crystal; symmetry; system; method; result
Mg3CdZn3O7; R3m; ε_biax = +1.2% in the (0001) plane; DFT (r2SCAN); "cell parameter a 3.299 angstrom; c lattice constant 56.22 angstrom; mass per unit volume 4.638 g/cm³; average nearest-neighbor distance 1.984 angstrom; distance from oxygen to the closest atom in its first coordination shell 1.953 angstrom; distance from O to its farthest first-shell neighbor 2.219 angstrom"
NbNi; Pmma; ε_[001] = +1.2%, uniaxial; DFT (r2SCAN); "cell parameter a 4.351 angstrom; lattice constant b 2.688 angstrom; c lattice constant 4.821 angstrom; mass per unit volume 8.929 g/cm³; average nearest-neighbor distance 2.632 angstrom; distance from nickel to the closest atom in its first coordination shell 2.632 angstrom"